Simulation summary

We ran LDA on TlInPbBr2I2 in Cm, No. 8 (remark: doubtful: it includes the strain energy of another functional's geometry) and found that its energy of mixing from In2PbBr2I2 and Tl2PbBr2I2 in the C2/m structure is 0.687 meV/atom.